Computed values

At the DFT-PBEsol level, BaZrAg₂Sb₄ (No. 99) (remark: doubtful) shows an average DOS within approximately ±0.4 eV of the Fermi level of 0.359 states/eV per atom.
At the PBE+D3 level, Al3N2As (Imm2) shows an average DOS within approximately ±0.4 eV of the Fermi level of 0.132 states/eV per atom.
At the DFT-r2SCAN level, a neutral missing H atom (VH) in titanium monohydride (No. 225) (54-atom host supercell) shows an average DOS within approximately ±0.4 eV of the Fermi level of 0.762 states/eV per atom.
According to DFT-PBE, a C-on-N substitution (CN) (next to 2 Nb and 4 Ta) in ordered Ta₀.₅Nb₀.₅N (No. 25) (12.5% C-doped) (remark: doubtful) has an average DOS within approximately ±0.4 eV of the Fermi level of 0.235 states/eV per atom.
At the DFT-PBEsol level, neutral H at an interstitial site (Hᵢ) in Nb₂W₂CN₃ (No. 6) (24-atom host supercell) shows an average DOS within approximately ±0.4 eV of the Fermi level of 0.275 states/eV per atom.
At the SCAN level, LaPt₅ (No. 191) shows an average DOS within approximately ±0.4 eV of the Fermi level of 0.597 states/eV per atom.
According to r2SCAN+rVV10, Mn substituting for Rh in Ti2Ru3RhAl2 (P4/mmm) (1 in 4) has an average DOS within approximately ±0.4 eV of the Fermi level of 0.422 states/eV per atom.
At the DFT-r2SCAN level, Hf₂Au (No. 139) ((001) biaxial strain, ε∥ = -0.75%) shows an average DOS within approximately ±0.4 eV of the Fermi level of 0.409 states/eV per atom.
According to DFT-r2SCAN, cubic perovskite barium metaplumbate (remark: doubtful) has an average DOS within approximately ±0.4 eV of the Fermi level of 0.082 states/eV per atom.
According to SCAN, a neutral Hf interstitial in FeB-type HfSi (Pnma) (32-atom cell) has an average DOS within approximately ±0.4 eV of the Fermi level of 0.366 states/eV per atom.
At the DFT-PBE level, alpha-tantalum shows an average DOS within approximately ±0.4 eV of the Fermi level of 1.264 states/eV per atom.
According to DFT-PBE, CoCu₂Au₃In₆ (No. 10) has an average DOS within approximately ±0.4 eV of the Fermi level of 0.433 states/eV per atom and a mixing enthalpy with respect to Cmmm CoAuIn₂ and Cmmm CuAuIn₂ of -14.93 meV/atom.
At the DFT-PBEsol level, ordered Sn₀.₂₅Si₀.₇₅ (No. 51) shows an average DOS within approximately ±0.4 eV of the Fermi level of 0.149 states/eV per atom.
At the DFT (LDA) level, a neutral missing Nb atom (VNb) in ordered Ta₀.₅Nb₀.₅C (No. 166) (28-atom host supercell) shows an average DOS within approximately ±0.4 eV of the Fermi level of 0.281 states/eV per atom.
At the DFT-r2SCAN level, Ta₂W₂CN₃ (No. 35) shows an average DOS within approximately ±0.4 eV of the Fermi level of 0.237 states/eV per atom.
At the DFT-PBE level, Ta₆C₅Si (No. 12) shows an average DOS within approximately ±0.4 eV of the Fermi level of 0.363 states/eV per atom.